Simulation summary

r2SCAN+U+rVV10 run on ScCoCl₆ (space group C2, #5) finished: NN Co–Cl separation = 2.26 Å, NN Sc–Cl separation = 2.47 Å
r²SCAN run on OsDyB₂ (space group Pnma, #62) finished: B0 = 219 GPa
r²SCAN run on Nb₅B₂P (space group I4/mcm, #140) finished: shear modulus of elasticity = 167 GPa, tensile modulus = 407 GPa, Poisson's coefficient ν = 0.22, crystallographic density Dx = 7.74 g/cm^3, bulk modulus under hydrostatic loading = 239 GPa, universal elastic anisotropy (AU) = 0.04
r2SCAN+U run on V₃Rb₄F₁₀ (space group I4/mmm, #139) finished: per-atom electron population of the occupied Rb(4p) states = 6.0, normalized first moment of the occupied Rb 4p projected density of states about the VBM = -11.44 eV, per-atom electron population of the occupied V(3d) states = 3.4, normalized first moment of the occupied V 3d projected density of states about the VBM = -0.79 eV, per-atom electron population of the occupied F(2p) states = 5.7, normalized first moment of the occupied F 2p projected density of states about the VBM = -5.84 eV